Simulation summary

## gallium monoselenide (GaSe), two-dimensional (2D) nanosheet, parallel-stacked bilayer, Se on top of Ga
HSE06@PBE results
calculated direct band gap: 2.279 eV